Simulation summary

TiC, (001)-oriented film, thickness ~11 Å, Zr replacing the outermost Ti atoms
functional: GGA-PBEsol
work function: 3.63 eV

LaB$_{6}$ (Pm$\bar{3}$m, no. 221)
functional: GGA-PBEsol
enthalpy of formation: -0.56 eV per atom
experiment: formation enthalpy -400 kJ/mol (cubic hexaboride)

Hf$_{5}$ZrC$_{6}$ (C2/m, no. 12), neutral C-site vacancy (next to 4 Hf and 2 Zr), 24-site supercell, all Δμ = 0 relative to the elemental phases
functional: optB88-vdW
remark: doubtful: it includes the strain energy of another functional's geometry
E$_{f}$: 1.90 eV

C15 ZrW$_{2}$, neutral W-site vacancy, W-rich case, periodic cell with 24 atoms
functional: GGA-PBE
E$_{f}$: 4.10 eV

cotunnite-type CaH$_{2}$, (1 0 0)-oriented surface, film thickness 11.8 Å
functional: r2SCAN+D4
γ$_{surf}$: 0.69 J/m2

WSiC2 (P3m1), Nb substituting for W (site 1 of 2), 1 in 8
functional: GGA-PBE
N(E) within ~0.4 eV of E$_{F}$: 0.329 states/eV per atom

NaFeAs (P4/nmm), (100) surface, 5.9 Å film
functional: GGA-PBEsol
remark: doubtful: it includes the strain energy of another functional's geometry
γ$_{surf}$: 1.14 J/m2

rock-salt HfC (Fm-3m), (001) surface, 9.3 Å film
functional: GGA-PBE
N(E) within ~0.2 eV of E$_{F}$: 0.153 states/eV per atom

ordered CdS$_{0.2}$Se$_{0.4}$Te$_{0.4}$ (R3m, no. 160), Sb on the Te site (site 1 of 2), with 25% antimony
functional: GGA-PBE
remark: doubtful
total spin magnetic moment of the cell: 0.160 Bohr magnetons
highest spin magnetic moment among all atomic sites: 0.056 Bohr magnetons

AlYO3 (P3m1), (11-20) surface, 6.6 Å film
functional: GGA-PBEsol
conduction band minimum below the vacuum level: 1.57 eV

Ti2IrPtSi4 (Pm), Hf substituting for Ti (site 2 of 2), 1 in 8
functional: r²SCAN
N(E) within ~0.4 eV of E$_{F}$: 0.400 states/eV per atom

ordered Ge$_{0.5}$Si$_{0.5}$P (Cm, no. 8), (0 1 0)-oriented surface, film thickness 3.5 Å
functional: GGA-PBEsol
conduction band minimum below the vacuum level: 4.52 eV

P, substitutional Sb in a sheet, biaxial strain ε$_{∥}$ = +0.8%, Sb doping level 6.25%
functional: HSE06
calculated largest spacing between adjacent energy levels near the Fermi level: 1.562 eV
calculated HOMO-LUMO gap: 1.562 eV

In3Al3P3Sb2As (P31m), (10-10) surface, 18.9 Å film
functional: RPBE+D3
remark: doubtful: it includes the strain energy of another functional's geometry
γ$_{surf}$: 0.31 J/m2

Mn$_{2}$CoNi (P4/mmm, no. 123), (1 1 0)-oriented surface, film thickness 4.0 Å
functional: GGA-PBEsol
work function: 4.70 eV

ScInAl$_{2}$O$_{6}$ (R3, no. 146), neutral In-on-Al antisite (site 1 of 2), cell size N$_{atoms}$ = 40
functional: r²SCAN
average outward breathing displacement of the defect's nearest neighbours: 0.176 Å
max. displacement of host atoms: 0.238 Å

ZrSnS$_{2}$Se$_{2}$ (P2/m, no. 10), 2D form, layer count 2
functional: PBE+D3(BJ)
cleavage energy E$_{cl}$: 0.39 J/m2

Pb$_{3}$Se$_{2}$Te (I4/mmm, no. 139), (1 1 0)-oriented surface, film thickness 12.5 Å
functional: PBE0@PBE
conduction band minimum below the vacuum level: 3.16 eV

TlSe-type InTlTe$_{2}$ (I4/mcm, no. 140), (1 0 1)-oriented surface, film thickness 10.8 Å
functional: GGA-PBEsol
remark: doubtful: the cells may differ in a second way, such as a distortion that only some of them made, so their differences needn't come from the stated change
γ$_{surf}$: -0.17 J/m2

BaNCSCl (P2$_{1}$/m, no. 11), (0 1 0)-oriented surface, film thickness 7.0 Å
functional: PBEsol+D3
remark: doubtful: it includes the strain energy of another functional's geometry
γ$_{surf}$: 0.41 J/m2

Heusler TiRu$_{2}$Al (Fm$\bar{3}$m, no. 225), Ga on the Al site, site fraction 1/8
functional: r²SCAN
energy of substitution: 0.59 eV

Mg$_{2}$Cu (Fddd, no. 70), (0 1 0)-oriented surface, film thickness 8.9 Å
functional: LDA
remark: doubtful: it includes the strain energy of another functional's geometry
γ$_{surf}$: 1.09 J/m2

Ca$_{2}$Mg$_{3}$In (R$\bar{3}$m, no. 166), Cd on the Mg site, site fraction 1/12
functional: WC
N(E) within ~0.4 eV of E$_{F}$: 0.593 states/eV per atom

zinc-blende GaSb, Zn on the Ga site, site fraction 1/16
functional: PBE+D3(BJ)
calculated HOMO-LUMO gap: 0.000 eV